The (010) surface of MgCdZn2Se4 in Cm (6.2 Å film) was studied in DFT-LDA, where its ionization potential equals 5.83 eV.
Within HSE06 hybrid DFT, the (100) facet of ZrNbNO<sub>3</sub> in P2<sub>1</sub> (film thickness 10.0 Å) is found to have an ionization potential of 7.82 eV.
A sheet of SbSeCl in P21/m (1 layer) was studied in HSE12s, where its ionization potential equals 6.64 eV.
Within DFT (PBEsol), the (100) surface of LaHS2 in P21/m (15.6 Å film) is found to have an ionization potential of 5.67 eV.
Within GAM, a 2D sheet of LaAt<sub>3</sub> in Cmcm (1-layer) is found to have an ionization potential of 5.34 eV.
Within r2SCAN+rVV10, the (10-10) surface of Rb2CdSnCl6 in R-3 (6.6 Å film) is found to have an ionization potential of 5.78 eV.
The (010) facet of ordered CuTe<sub>0.5</sub>Se<sub>1.5</sub> in Cc (film thickness 17.1 Å) was studied in WC, where its ionization potential equals 4.79 eV.
The (100) facet of CsRbOsO<sub>4</sub> in I-4 (film thickness 16.6 Å) was studied in HSEsol+SOC, where its ionization potential equals 5.09 eV.